clean monoclinic HfO2(-111) surface, recoil ejection of Hf from the surface, Hf sitting 0.91 Å below the top atom, 6-fold coordinated to substrate O, one run after a 17.38 eV kick straight out along the normal, lateral cell area 1.31 nm², 0 K by r2SCAN molecular dynamics -> kinetic energy of the Hf along the normal (at 13.65 fs) 15.07 eV, kinetic energy of the Hf along the normal (at 25.26 fs) 12.22 eV, kinetic energy of the Hf along the normal (at 41.1 fs) 8.88 eV, kinetic energy of the Hf along the normal (at 58.99 fs) 6.13 eV, kinetic energy of the Hf along the normal (at 78.66 fs) 3.68 eV, kinetic energy of the Hf along the normal (at 108.3 fs) 2.30 eV